DFT results

compound & symmetry & system & theory & remark & ordinary weak-field Hall coefficient at 295 K (negative if electron-like) [×10⁻¹⁰ m³/C] \\
\hline
ZrCu$_2$Cd & Fm$\bar{3}$m & after r2SCAN structural relaxation & r2SCAN + Boltzmann transport with a constant relaxation time & this method missed its lab check on Hall coefficients for a constant mean free path & 0.975 \\